Formula, Space group, Method, Remark, E_form [eV atom⁻¹]
ordered HfSe0.5S0.5, #74, BEEF-vdW, -, -1.13
HfV2PtS8, C2/m, LDA, doubtful: it includes the strain energy of another functional's geometry, -1.03
SrCu2Se2, #139, PBEsol+D3, -, -0.83
Mo2AlC, #166, LDA, -, -0.14
K2CdHgSb2, P-6m2, r2SCAN, -, -0.49
Ba2LuPO6, #225, SevenNet-l3i5+D3(BJ) (machine-learned potential), -, -2.87
Sn2Y2Cu2As3P, Cm, r2SCAN, -, -0.69
K4BeP2, R-3m, r2SCAN, -, -0.52
magnesium indium selenide, #121, r2SCAN, -, -0.92
Ag4Al4S5O3, #1, LDA, -, -1.30
PbTe3, #123, MS-PBEl, -, -0.14
ordered AlP0.75Sb0.25, #156, PBEsol, -, -0.40